DFT results

Task: estimate the r2SCAN+rVV10 on r2SCAN geometries result for (100) cleavage through a layer of substitutional V on Ti sites in TiN in Fm3̄m, no. 225 (1 V per 4 primitive 2D cells (2.79 nm⁻²), neutral cell, cleavage plane between layers 2.12 Å apart, both faces expose Ti and N) (remark: not checked against measurements).
Answer: change in relaxed work of separation per V atom (bulk-to-surface segregation energy, negative if embrittling) 0.13 eV, relative change in relaxed cleavage energy compared with the pristine crystal 1.7 % and relaxed cleavage energy (sum over both faces) 3.64 J/m²

Q: What does PBEsol ΔSCF on r2SCAN+rVV10 geometries give for a C atom (bonded to H, 2 C and Hf; one of 5 alike) of intact adsorbed HfCp(NMe2)3 on pristine (0001) facet of hexagonal-phase La₂O₃ (θ = 0.83 nm⁻²) (remark: its lab check passed, but had no case like this; a little less sure, as it converged slowly)?
A: The C 1s core-level binding energy (CLBE, from the surface's pre-adsorption vacuum level, aligned to one measured peak) is 288.98 eV.